DFT results

Crystal	System	Theory	Remark	Initial-state Zn 1s core-level binding energy shift relative to the Zn average in the defect-free film [eV]	Defect-induced initial-state shift in the Zn 1s binding energy of the same atom [eV]
InGaZnO4 in the amorphous state	Zn atom (bonded to 4 O and 1 H; to 4 O without the defect; 1.74 Å from the defect) at interstitial H (charge -1; as H on metal; nearest metals Zn at 1.6 Å, Zn at 1.7 Å, Ga at 2.5 Å, Ga at 2.8 Å and In at 3.5 Å)	DFT-r2SCAN	not checked against measurements; a learned potential made the glass; usually not the lowest form at this charge; includes a lasting rearrangement of the glass; without the cell's charged background, about 0.2 eV higher per unit of positive charge; with the core hole its sign may differ	0.10	-0.05
amorphous In-Ga-Zn oxide (In:Ga:Zn = 1:1:2)	Zn atom (bonded to 4 O; 3.62 Å from the defect) at interstitial H (charge -1; as H on metal; nearest metals Zn at 1.8 Å, In at 1.9 Å, Zn at 2.9 Å, Ga at 3.0 Å and Zn at 3.2 Å)	DFT-r2SCAN	not checked against measurements; a learned potential made the glass; usually not the lowest form at this charge; without the cell's charged background, about 0.2 eV higher per unit of positive charge; with the core hole its sign may differ	0.10	0.01
a-In-Zn-O (cation ratio In:Zn = 5:1)	Zn atom (bonded to 5 O; 2.40 Å from the defect) at an O vacancy holding two H (charge +2; as one H on metal and a hydroxyl; the missing O was bonded to 4 In and 1 Zn; nearest metals Zn at 2.0 Å, In at 2.3 Å, In at 2.6 Å, In at 2.7 Å and In at 2.8 Å)	DFT-r2SCAN	not checked against measurements; a learned potential made the glass; without the cell's charged background, about 0.2 eV higher per unit of positive charge; with the core hole its sign may differ	-0.15	-0.04
amorphous In-Ga-Zn-O (In:Ga:Zn = 3:1:2)	Zn atom (bonded to 4 O; to 5 O without the defect; 1.99 Å from the defect) at an O vacancy (charge 0; the missing O was bonded to 1 In and 3 Zn; nearest metals In at 1.7 Å, Zn at 2.0 Å, Zn at 2.3 Å, Zn at 2.5 Å and Zn at 3.4 Å)	DFT-r2SCAN	not checked against measurements; a learned potential made the glass; it may ionize in a larger cell; with the core hole its sign may differ	0.39	0.56